DFT results

| Compound | Case | Method | Remark | ¹⁷O quadrupolar coupling constant C_Q [MHz] |
|---|---|---|---|---|
| amorphous In-Ga-Zn-O (In:Ga:Zn = 4:1:1) | O atom (bonded to 2 In, 1 Ga and 1 Zn; 2.48 Å from the defect) at interstitial H (charge -1; as H on metal; nearest metals In at 1.8 Å, Zn at 2.0 Å, In at 2.6 Å, Ga at 3.0 Å and Ga at 3.2 Å) | LAK on r2SCAN geometries | such values missed their lab check; a learned potential made the glass; usually not the lowest form at this charge | -3.07 |